Computed values

Within DFT (r2SCAN), Co2InZr2 in P4/mbm is found to have a modulus of rigidity of 61 GPa and an E of 157 GPa.